Computed values

Formula & System & Method & Remark & Result \\
\hline
amorphous gallium-zinc oxide (1:1 Ga:Zn) & O atom (bonded to 1 Ga and 3 Zn; 3.95 Å from the defect) at interstitial H (charge +1; as a hydroxyl; nearest metals Zn at 2.2 Å, Zn at 2.5 Å, Ga at 2.7 Å, Zn at 2.7 Å and Ga at 2.8 Å) & LAK on r2SCAN geometries & such values missed their lab check; a learned potential made the glass; includes a lasting rearrangement of the glass & ¹⁷O QCC (C_Q) -3.79 MHz \\
amorphous Ga$_{2}$O$_{3}$ & O atom (bonded to 3 Ga; 3.75 Å from the defect) at an O vacancy (charge +2; the missing O was bonded to 3 Ga; nearest metals Ga at 1.9 Å, Ga at 2.1 Å, Ga at 2.4 Å, Ga at 3.5 Å and Ga at 3.5 Å) & LAK on r2SCAN geometries & such values missed their lab check; a learned potential made the glass & ¹⁷O QCC (C_Q) 5.13 MHz \\
amorphous indium-zinc oxide (1:3 In:Zn) & O atom (bonded to 2 In and 2 Zn; 3.58 Å from the defect) at an O vacancy holding two H (charge +2; as one H on metal and a hydroxyl; the missing O was bonded to 3 In and 1 Zn; nearest metals Zn at 1.7 Å, In at 2.0 Å, In at 2.6 Å, In at 3.0 Å and In at 3.6 Å) & r2SCAN & such values missed their lab check; a learned potential made the glass & ¹⁷O QCC (C_Q) -2.02 MHz; quadrupolar asymmetry 0.89 \\
amorphous oxide with a metal composition of In:Ga:Zn = 1:4:1 & O atom (bonded to 1 In, 1 Ga and 1 Zn; 2.84 Å from the defect) at an O vacancy (charge +2; the missing O was bonded to 2 Ga and 1 Zn; nearest metals Ga at 2.2 Å, Zn at 2.5 Å, Ga at 2.9 Å, Ga at 3.0 Å and Ga at 3.2 Å) & r2SCAN & such values missed their lab check; a learned potential made the glass; includes a lasting rearrangement of the glass & ¹⁷O QCC (C_Q) 5.25 MHz; quadrupolar asymmetry 0.36 \\
amorphous oxide with a metal composition of In:Ga:Zn = 10:1:1 & O atom (bonded to 3 In and 1 Zn; 2.63 Å from the defect) at an O vacancy holding one H (charge -1; as H on metal; the missing O was bonded to 4 In; nearest metals In at 1.7 Å, In at 1.9 Å, In at 2.6 Å, In at 2.6 Å and In at 4.0 Å) & r2SCAN & such values missed their lab check; a learned potential made the glass; it may ionize in a larger cell; metals trap two of the electrons, and in HSE06 such forms are almost never as stable as charge +1 & ¹⁷O QCC (C_Q) -3.72 MHz; quadrupolar asymmetry 0.53 \\
amorphous oxide with a metal composition of In:Ga:Zn = 5:1:6 & O atom (bonded to 3 In and 1 Zn; 2.71 Å from the defect) at interstitial H (charge -1; as H on metal; nearest metals Zn at 1.6 Å, In at 2.0 Å, In at 3.3 Å, In at 3.3 Å and Zn at 3.4 Å) & LAK on r2SCAN geometries & such values missed their lab check; a learned potential made the glass; usually not the lowest form at this charge & ¹⁷O QCC (C_Q) 2.07 MHz \\
amorphous indium-zinc oxide (1:1 In:Zn) & O atom (bonded to 2 In and 2 Zn at 1.98 to 2.19 Å), sample 6, generated by quenching, no defect introduced & HSE06 on r2SCAN geometries & such values missed their lab check; a learned potential made the glass & ¹⁷O QCC (C_Q) 2.88 MHz \\
amorphous oxide with a metal composition of In:Ga:Zn = 2:3:1 & O atom (bonded to 2 In, 1 Ga and 1 Zn; 3.34 Å from the defect) at an O vacancy (charge +2; the missing O was bonded to 1 In, 2 Ga and 1 Zn; nearest metals In at 2.0 Å, Ga at 2.0 Å, Zn at 2.2 Å, Ga at 2.4 Å and Ga at 3.4 Å) & r2SCAN & such values missed their lab check; a learned potential made the glass; includes a lasting rearrangement of the glass & ¹⁷O QCC (C_Q) 4.78 MHz; quadrupolar asymmetry 0.33 \\
amorphous gallium-zinc oxide (1:5 Ga:Zn) & O atom (bonded to 4 Zn; 3.52 Å from the defect) at interstitial H (charge -1; as H on metal; nearest metals Zn at 1.6 Å, Zn at 1.8 Å, Zn at 3.0 Å, Zn at 3.0 Å and Zn at 3.2 Å) & LAK on r2SCAN geometries & such values missed their lab check; a learned potential made the glass; usually not the lowest form at this charge & ¹⁷O QCC (C_Q) 2.86 MHz \\
a-InGaZnO$_{4}$ obtained at a quenching rate of 3 K ps⁻¹ & O atom (bonded to 2 In and 1 Ga; to 2 In, 1 Ga and 1 Zn without the defect; 2.74 Å from the defect) at an O vacancy holding one H (charge +1; as H on metal; the missing O was bonded to 2 In and 2 Zn; nearest metals Zn at 1.9 Å, In at 2.0 Å, Zn at 2.3 Å, In at 2.4 Å and Ga at 3.4 Å) & LAK on r2SCAN geometries & such values missed their lab check; a learned potential made the glass & ¹⁷O QCC (C_Q) -3.90 MHz \\
amorphous oxide with a metal composition of In:Ga:Zn = 3:2:1 & O atom (bonded to 1 In and 2 Ga; 3.03 Å from the defect) at an O vacancy holding two H (charge 0; as two H on metals; the missing O was bonded to 2 In, 1 Ga and 1 Zn; nearest metals Zn at 1.7 Å, Ga at 2.0 Å, In at 2.8 Å, In at 2.8 Å and In at 3.2 Å) & LAK on r2SCAN geometries & such values missed their lab check; a learned potential made the glass; includes a lasting rearrangement of the glass & ¹⁷O QCC (C_Q) 5.89 MHz \\
amorphous indium-gallium oxide (1:5 In:Ga) & O atom (bonded to 1 In and 2 Ga; 2.62 Å from the defect) at interstitial H (charge +1; as a hydroxyl; nearest metals Ga at 2.3 Å, Ga at 2.5 Å, Ga at 2.7 Å, In at 2.9 Å and In at 3.1 Å) & HSE06 on r2SCAN geometries & such values missed their lab check; a learned potential made the glass & ¹⁷O QCC (C_Q) 6.72 MHz \\